First-principles data

Formula & Symmetry & System & Functional & Remark & Result & observed \\
\hline
TiPtSiGe & Pm & 1 + 1 superlattice & PET-OMAD-S (machine-learned potential) & - & shear modulus (Hill average) 50.41 GPa; Young's modulus (Hill average) 135.6 GPa; highest zone-centre vibration of the computed cell 370.5 cm⁻¹; Poisson's ratio (Hill average) 0.345; longitudinal speed of sound in a polycrystal 4.840 km/s; transverse speed of sound in a polycrystal 2.355 km/s & - \\
PtAs2 & C2/c & - & DFT-PBEsol & - & shear modulus (Hill average) 52.75 GPa; Young's modulus (Hill average) 135.3 GPa; highest zone-centre vibration of the computed cell 290.3 cm⁻¹; Poisson's ratio (Hill average) 0.282; longitudinal speed of sound in a polycrystal 4.223 km/s; transverse speed of sound in a polycrystal 2.326 km/s & - \\
MnCrNi$_{2}$As$_{2}$ & #25 & 1/1 superlattice & PET-OMat-S (machine-learned potential) & - & shear modulus (Hill average) 26.10 GPa; Young's modulus (Hill average) 72.54 GPa; highest zone-centre vibration of the computed cell 295.9 cm⁻¹ & - \\
MgFeS$_{2}$O$_{8}$ & #38 & 2/2 superlattice & MACE-MPA-0 (machine-learned potential) & - & shear modulus (Hill average) 36.82 GPa; Young's modulus (Hill average) 92.62 GPa; Poisson's ratio (Hill average) 0.258; longitudinal speed of sound in a polycrystal 5.992 km/s; transverse speed of sound in a polycrystal 3.424 km/s; elastic Debye temperature 494.8 K & - \\
W6ReMo & P-4m2 & 1 + 1 superlattice & MACE-MPA-0 (machine-learned potential) & - & shear modulus (Hill average) 89.76 GPa; Young's modulus (Hill average) 245.4 GPa; highest zone-centre vibration of the computed cell 221.3 cm⁻¹; Poisson's ratio (Hill average) 0.367; longitudinal speed of sound in a polycrystal 4.891 km/s; transverse speed of sound in a polycrystal 2.240 km/s & - \\
ordered TiMo$_{0.5}$W$_{0.5}$C & #156 & 1/1 superlattice & MACE-MPA-0 (machine-learned potential) & - & shear modulus (Hill average) 84.83 GPa; Young's modulus (Hill average) 229.6 GPa; elastic constant C11 449.0 GPa; elastic constant C12 182.5 GPa; elastic constant C13 156.2 GPa; elastic constant C33 460.6 GPa & - \\
ordered Ba$_{0.5}$Sr$_{0.5}$O$_{2}$ & #59 & 2/2 superlattice & SevenNet-0 (machine-learned potential) & - & shear modulus (Hill average) 36.54 GPa; Young's modulus (Hill average) 92.89 GPa; Poisson's ratio (Hill average) 0.271; longitudinal speed of sound in a polycrystal 4.813 km/s; transverse speed of sound in a polycrystal 2.697 km/s; elastic Debye temperature 355.2 K & - \\
Ir$_{2}$Cu$_{3}$Ni$_{3}$ & #13 & 2/2 superlattice & PET-OMat-S (machine-learned potential) & - & shear modulus (Hill average) 90.35 GPa; Young's modulus (Hill average) 236.0 GPa; Poisson's ratio (Hill average) 0.306; longitudinal speed of sound in a polycrystal 5.065 km/s; transverse speed of sound in a polycrystal 2.678 km/s; elastic Debye temperature 385.3 K & - \\
NbVW$_{2}$Ge$_{4}$Si$_{4}$ & #47 & 1/1 superlattice & PET-OMat-S (machine-learned potential) & - & shear modulus (Hill average) 126.9 GPa; Young's modulus (Hill average) 304.7 GPa; Poisson's ratio (Hill average) 0.200; longitudinal speed of sound in a polycrystal 6.262 km/s; transverse speed of sound in a polycrystal 3.834 km/s; elastic Debye temperature 515.0 K & - \\
MnFeNi2Ge2 & P-3m1 & 1 + 1 superlattice & PET-OMat-S (machine-learned potential) & - & shear modulus (Hill average) 53.81 GPa; Young's modulus (Hill average) 141.2 GPa; highest zone-centre vibration of the computed cell 275.7 cm⁻¹ & - \\
ordered ZrSnS$_{2}$Se$_{0.5}$Te$_{1.5}$ & #8 & 1/1 superlattice & SevenNet-0 (machine-learned potential) & - & shear modulus (Hill average) 9.18 GPa; Young's modulus (Hill average) 24.47 GPa; highest zone-centre vibration of the computed cell 284.8 cm⁻¹; Poisson's ratio (Hill average) 0.332; longitudinal speed of sound in a polycrystal 2.718 km/s; transverse speed of sound in a polycrystal 1.363 km/s & - \\
RbAu3PBr & P3m1 & - & SevenNet-l3i5 (machine-learned potential) & - & shear modulus (Hill average) 6.07 GPa; Young's modulus (Hill average) 15.73 GPa; elastic constant C11 25.18 GPa; elastic constant C12 12.26 GPa; elastic constant C13 8.09 GPa; elastic constant C33 14.44 GPa & - \\
ordered Rb$_{0.5}$K$_{0.5}$Cl & #123 & 1/1 superlattice & r²SCAN+D3(BJ) & - & shear modulus (Hill average) 13.85 GPa; Young's modulus (Hill average) 34.84 GPa; Poisson's ratio (Hill average) 0.258; longitudinal speed of sound in a polycrystal 3.812 km/s; transverse speed of sound in a polycrystal 2.178 km/s; elastic Debye temperature 237.9 K & Rb0.5K0.5Cl (alloy, rock salt, Fm-3m): shear modulus = 8.34 GPa (300 K, Hill average from single-crystal constants, resonance), Poisson's ratio = 0.288 (300 K, Hill average from single-crystal constants, resonance), longitudinal speed of sound = 3.393 km/s (300 K, Hill average from single-crystal constants, resonance), transverse speed of sound = 1.851 km/s (300 K, Hill average from single-crystal constants, resonance), Debye temperature = 191 K (300 K, from elastic constants, Hill average from single-crystal constants, resonance) \\
MnFe$_{2}$Ni & #47 & - & SevenNet-0 (machine-learned potential) & - & shear modulus (Hill average) 54.78 GPa; Young's modulus (Hill average) 146.4 GPa; highest zone-centre vibration of the computed cell 267.2 cm⁻¹ & - \\
zinc blende Si$_{0.5}$Ge$_{0.5}$ & - & - & DFT-PBE & - & shear modulus (Hill average) 55.99 GPa; Young's modulus (Hill average) 134.1 GPa; elastic constant C11 130.3 GPa; elastic constant C12 45.70 GPa; elastic constant C44 67.55 GPa & - \\
ordered BeI$_{0.5}$Br$_{1.5}$ & #8 & - & PET-OMat-S+D3(BJ) (machine-learned potential) & - & shear modulus (Hill average) 5.80 GPa; Young's modulus (Hill average) 14.57 GPa; highest zone-centre vibration of the computed cell 571.1 cm⁻¹; Poisson's ratio (Hill average) 0.257 & - \\
Li$_{2}$Mg$_{2}$BiAs & #11 & 2/2 superlattice & PET-OMat-S (machine-learned potential) & - & shear modulus (Hill average) 26.06 GPa; Young's modulus (Hill average) 64.66 GPa & - \\
TaWMo$_{2}$As$_{2}$P$_{2}$ & #6 & 1/1 superlattice & SevenNet-l3i5 (machine-learned potential) & - & shear modulus (Hill average) 67.99 GPa; Young's modulus (Hill average) 178.9 GPa; highest zone-centre vibration of the computed cell 401.1 cm⁻¹; Poisson's ratio (Hill average) 0.316; longitudinal speed of sound in a polycrystal 5.018 km/s; transverse speed of sound in a polycrystal 2.603 km/s & - \\
Li$_{4}$Hf$_{2}$TaV & #25 & 1/1 superlattice & PET-OMAD-S (machine-learned potential) & - & shear modulus (Hill average) 23.75 GPa; Young's modulus (Hill average) 63.20 GPa & - \\
ordered Hf$_{0.5}$Ti$_{0.5}$H$_{2}$ & #123 & 1/1 superlattice & MACE-MPA-0 (machine-learned potential) & doubtful: it relaxed to a cell whose proportions differ from the given one's by over 8% & shear modulus (Hill average) 61.68 GPa; Young's modulus (Hill average) 164.7 GPa; Poisson's ratio (Hill average) 0.335; longitudinal speed of sound in a polycrystal 5.587 km/s; transverse speed of sound in a polycrystal 2.785 km/s; elastic Debye temperature 464.8 K & - \\
V$_{6}$NiSi & #115 & 2/2 superlattice & MACE-MPA-0 (machine-learned potential) & - & shear modulus (Hill average) 80.46 GPa; Young's modulus (Hill average) 207.8 GPa; Poisson's ratio (Hill average) 0.291; longitudinal speed of sound in a polycrystal 6.504 km/s; transverse speed of sound in a polycrystal 3.529 km/s; elastic Debye temperature 503.7 K & - \\
ordered LaAl$_{0.5}$Ga$_{0.5}$O$_{3}$ & #123 & 1/1 superlattice & DFT-PBEsol & - & shear modulus (Hill average) 123.1 GPa; Young's modulus (Hill average) 306.9 GPa & - \\
ordered InP$_{0.5}$As$_{0.5}$ & #115 & - & BLYP & - & shear modulus (Hill average) 26.31 GPa; Young's modulus (Hill average) 65.82 GPa; elastic constant C11 83.72 GPa; elastic constant C12 16.05 GPa; elastic constant C13 32.20 GPa; elastic constant C33 68.24 GPa & - \\
LiAlS$_{2}$ & #156 & - & SevenNet-l3i5 (machine-learned potential) & - & shear modulus (Hill average) 17.19 GPa; Young's modulus (Hill average) 44.78 GPa; elastic constant C11 80.03 GPa; elastic constant C12 40.37 GPa; elastic constant C13 18.13 GPa; elastic constant C33 47.33 GPa & - \\
Zn2Cd2S2TeSe & P-421m & 2 + 2 superlattice & Stillinger-Weber (force field) & - & shear modulus (Hill average) 32.98 GPa; Young's modulus (Hill average) 84.77 GPa; Poisson's ratio (Hill average) 0.285; longitudinal speed of sound in a polycrystal 4.604 km/s; transverse speed of sound in a polycrystal 2.523 km/s; elastic Debye temperature 286.1 K & - \\
CrMoNi$_{6}$ & #11 & 2/2 superlattice & MACE-MPA-0 (machine-learned potential) & not the ground state & shear modulus (Hill average) 96.76 GPa; Young's modulus (Hill average) 252.3 GPa; Poisson's ratio (Hill average) 0.304; longitudinal speed of sound in a polycrystal 6.189 km/s; transverse speed of sound in a polycrystal 3.286 km/s; elastic Debye temperature 483.2 K & - \\
SnGeSi$_{4}$ & #51 & 2/2 superlattice & PET-OMat-S (machine-learned potential) & - & shear modulus (Hill average) 45.45 GPa; Young's modulus (Hill average) 112.2 GPa; Poisson's ratio (Hill average) 0.234; Vickers hardness (empirical estimate) 6.863 GPa; longitudinal speed of sound in a polycrystal 6.010 km/s; transverse speed of sound in a polycrystal 3.540 km/s & - \\
CaAlIn & #115 & 2/2 superlattice & PET-OMat-S (machine-learned potential) & - & shear modulus (Hill average) 26.42 GPa; Young's modulus (Hill average) 65.35 GPa; Poisson's ratio (Hill average) 0.237; longitudinal speed of sound in a polycrystal 4.329 km/s; transverse speed of sound in a polycrystal 2.543 km/s; elastic Debye temperature 288.4 K & - \\
ordered Ta$_{0.5}$Nb$_{0.5}$As$_{0.25}$P$_{0.75}$ & #6 & 2/2 superlattice & MACE-MPA-0 (machine-learned potential) & - & shear modulus (Hill average) 116.1 GPa; Young's modulus (Hill average) 294.1 GPa; Poisson's ratio (Hill average) 0.266; longitudinal speed of sound in a polycrystal 6.262 km/s; transverse speed of sound in a polycrystal 3.534 km/s; elastic Debye temperature 464.7 K & - \\
BAlSbAs & #7 & 2/2 superlattice & PET-OMat-S (machine-learned potential) & - & shear modulus (Hill average) 44.30 GPa; Young's modulus (Hill average) 109.3 GPa & - \\
Pt$_{2}$BiSn & #187 & - & PET-OMAD-S (machine-learned potential) & - & shear modulus (Hill average) 37.38 GPa; Young's modulus (Hill average) 101.7 GPa; elastic constant C11 159.8 GPa; elastic constant C12 102.8 GPa; elastic constant C13 85.67 GPa; elastic constant C33 230.1 GPa & - \\
TiSnSe$_{4}$ & #82 & 1/1 superlattice & SevenNet-l3i5 (machine-learned potential) & - & shear modulus (Hill average) 4.86 GPa; Young's modulus (Hill average) 12.67 GPa; highest zone-centre vibration of the computed cell 311.0 cm⁻¹; Poisson's ratio (Hill average) 0.303; longitudinal speed of sound in a polycrystal 2.057 km/s; transverse speed of sound in a polycrystal 1.094 km/s & - \\